With PBEsol, we obtain for rhombohedral Sb (R-3m) (+0.5% biaxial strain in the (11-20) plane) (remark: doubtful: the k-mesh, or the interpolation on it, may be too coarse) a density of states within about 0.2 eV of the Fermi level of 0.072 states/eV per atom.